Relaxed structures from a DFT study of PF2 adsorbed on Al-terminated Ni2Al3(10-11)

They can include metastable forms and reference structures, such as a clean host or a free molecule. Learned potentials proposed many of the starting structures, and made any amorphous part.

A slab (Al60F2Ni30P), relaxed in rev-vdW-DF2 with the first 50 atoms held:
93
Lattice="11.7163 0 0 -5.5533 10.3166 0 0 0 25" pbc="T T F"
Al 5.361 1.13 6
Al 1.908 3.193 6
Al -1.546 5.256 6
Al 6.716 7.32 6
Al 3.262 9.383 6
Al 2.685 0.572 6.107
Al 8.154 1.882 6.054
Al -0.769 2.635 6.107
Al 4.7 3.946 6.054
Al 7.493 4.698 6.107
Al 1.246 6.009 6.054
Al 4.039 6.762 6.107
Al -2.208 8.072 6.054
Al 0.585 8.825 6.107
Al 6.055 10.136 6.054
Ni 9.837 0.777 7.418
Ni 6.383 2.841 7.418
Ni 2.929 4.904 7.418
Ni -0.524 6.967 7.418
Ni -3.978 9.031 7.418
Ni 7.162 0.221 7.528
Ni 3.708 2.284 7.528
Ni 0.254 4.348 7.528
Ni -3.2 6.411 7.528
Ni 5.063 8.474 7.528
Al 2.598 0.427 8.839
Al -0.856 2.49 8.839
Al 7.407 4.553 8.839
Al 3.953 6.617 8.839
Al 0.499 8.68 8.839
Al 5.391 1.179 8.892
Al 8.184 1.932 8.946
Al 1.937 3.243 8.892
Al 4.73 3.995 8.946
Al -1.517 5.306 8.892
Al 1.276 6.059 8.946
Al 6.746 7.369 8.892
Al -2.178 8.122 8.946
Al 3.292 9.433 8.892
Al 6.085 10.185 8.946
Ni 7.074 0.074 10.257
Ni 3.62 2.138 10.257
Ni 0.166 4.201 10.257
Ni -3.287 6.264 10.257
Ni 4.975 8.328 10.257
Ni 0.945 1.582 10.366
Ni 9.207 3.645 10.366
Ni 5.753 5.708 10.366
Ni 2.299 7.771 10.366
Ni -1.155 9.835 10.366
Al 8.106 1.79 11.616
Al 4.645 3.868 11.648
Al -2.25 7.987 11.648
Al 5.997 10.049 11.616
Al 2.623 0.456 11.701
Al 5.424 1.219 11.747
Al -0.837 2.522 11.696
Al 7.421 4.589 11.701
Al 1.188 5.911 11.681
Al 3.967 6.63 11.723
Al 6.765 7.418 11.747
Al 0.503 8.699 11.723
Al 1.96 3.274 11.815
Al -1.501 5.341 11.815
Al 3.308 9.459 11.761
Ni 0.83 1.407 13.123
Ni 9.108 3.461 13.123
Ni 9.869 0.83 13.236
Ni 6.445 2.927 13.214
Ni 5.67 5.512 13.237
Ni 2.191 7.59 13.227
Ni -3.931 9.125 13.214
Ni -1.288 9.668 13.237
Ni 2.98 4.98 13.285
Ni -0.481 7.047 13.285
Al 5.335 1.146 14.429
Al 7.989 1.613 14.379
Al -0.788 2.604 14.439
Al 4.548 3.679 14.432
Al 6.743 7.304 14.429
Al -2.37 7.812 14.432
Al 5.896 9.862 14.379
Al 2.626 0.56 14.491
Al 7.511 4.641 14.491
Al 1.133 5.819 14.507
Al 4.092 6.802 14.489
Al 0.596 8.891 14.489
Al 3.247 9.359 14.48
Al 1.867 3.141 14.595
Al -1.573 5.197 14.595
F 2.321 1.624 15.919
F 8.593 4.877 15.919
P 0.16 4.189 16.012

A slab (Al60F2Ni30P), relaxed in rev-vdW-DF2 with the first 50 atoms held:
93
Lattice="11.7163 0 0 -5.5533 10.3166 0 0 0 25" pbc="T T F"
Al 5.361 1.13 6
Al 1.908 3.193 6
Al -1.546 5.256 6
Al 6.716 7.32 6
Al 3.262 9.383 6
Al 2.685 0.572 6.107
Al 8.154 1.882 6.054
Al -0.769 2.635 6.107
Al 4.7 3.946 6.054
Al 7.493 4.698 6.107
Al 1.246 6.009 6.054
Al 4.039 6.762 6.107
Al -2.208 8.072 6.054
Al 0.585 8.825 6.107
Al 6.055 10.136 6.054
Ni 9.837 0.777 7.418
Ni 6.383 2.841 7.418
Ni 2.929 4.904 7.418
Ni -0.524 6.967 7.418
Ni -3.978 9.031 7.418
Ni 7.162 0.221 7.528
Ni 3.708 2.284 7.528
Ni 0.254 4.348 7.528
Ni -3.2 6.411 7.528
Ni 5.063 8.474 7.528
Al 2.598 0.427 8.839
Al -0.856 2.49 8.839
Al 7.407 4.553 8.839
Al 3.953 6.617 8.839
Al 0.499 8.68 8.839
Al 5.391 1.179 8.892
Al 8.184 1.932 8.946
Al 1.937 3.243 8.892
Al 4.73 3.995 8.946
Al -1.517 5.306 8.892
Al 1.276 6.059 8.946
Al 6.746 7.369 8.892
Al -2.178 8.122 8.946
Al 3.292 9.433 8.892
Al 6.085 10.185 8.946
Ni 7.074 0.074 10.257
Ni 3.62 2.138 10.257
Ni 0.166 4.201 10.257
Ni -3.287 6.264 10.257
Ni 4.975 8.328 10.257
Ni 0.945 1.582 10.366
Ni 9.207 3.645 10.366
Ni 5.753 5.708 10.366
Ni 2.299 7.771 10.366
Ni -1.155 9.835 10.366
Al 8.11 1.798 11.639
Al 4.65 3.861 11.647
Al 1.191 5.936 11.642
Al 6.018 10.051 11.641
Al 2.612 0.464 11.734
Al 5.429 1.218 11.749
Al -0.839 2.509 11.715
Al 7.426 4.584 11.722
Al 3.962 6.634 11.707
Al 6.765 7.421 11.748
Al -2.264 7.971 11.678
Al 0.512 8.705 11.718
Al 1.953 3.299 11.761
Al -1.485 5.34 11.762
Al 3.321 9.47 11.772
Ni 0.83 1.403 13.22
Ni 9.093 3.454 13.199
Ni 5.645 5.514 13.211
Ni 2.192 7.587 13.216
Ni -3.897 9.096 13.24
Ni -1.278 9.664 13.165
Ni 9.892 0.855 13.277
Ni 6.432 2.923 13.259
Ni 2.98 5.003 13.27
Ni -0.488 7.047 13.268
Al 5.341 1.104 14.425
Al 7.981 1.601 14.413
Al 4.522 3.653 14.426
Al 1.062 5.731 14.412
Al 4.12 6.864 14.45
Al 6.786 7.276 14.424
Al 5.903 9.816 14.392
Al -0.731 2.718 14.467
Al 1.892 3.192 14.458
Al 7.519 4.725 14.495
Al -1.597 5.259 14.459
Al 0.597 8.887 14.465
Al 3.237 9.372 14.482
Al 2.68 0.638 14.57
Al -2.278 7.87 14.608
P -2.579 9.44 16.415
F -3.816 9.163 17.421
F -1.491 9.768 17.565
